Simulation summary

(010)-oriented CaCd2C3N6 surface (#12), 5.3 Å film by SCAN → electron affinity 2.73 eV
WSSe (#164), two-dimensional crystal, 1 layer by r2SCAN+rVV10 (remark: doubtful) → electron affinity 4.05 eV
BP (#194), two-dimensional crystal, 2 layers by HSE06 → electron affinity 4.70 eV
(11-20)-oriented ScZnAlO4 surface (#160), 6.4 Å film by r²SCAN → electron affinity 2.57 eV
ordered WS1.5Se0.5 (#31), two-dimensional crystal, 1 layer by HSE06 (remark: doubtful) → electron affinity 3.74 eV
WMo2S6 (#8), two-dimensional crystal, 1 layer by PBE+D3(BJ) → electron affinity 4.01 eV
(11-20)-oriented Al4BiAs2Sb surface (#160), 4.3 Å film by PBE+D3 → electron affinity 3.36 eV
(11-20)-oriented AlBN2 surface (#156), 4.3 Å film by PBE → electron affinity 3.08 eV
(010)-oriented M'-YTaO4 surface, 16.3 Å film by PBEsol → electron affinity 3.52 eV
(10-10)-oriented wurtzite ZnS surface (#186), 13.1 Å film by HSE06@PBE → electron affinity 3.30 eV [expt.: ZnS (cubic, F-43m): electron affinity 3.9 eV (298 K)]
GeSb2Se2Te2 (#160), two-dimensional crystal, 1 layer by PBEsol (remark: doubtful) → electron affinity 5.31 eV
AgP2SbSe6 (#5), two-dimensional crystal, 2 layers by r2SCAN+D3(BJ) → electron affinity 4.08 eV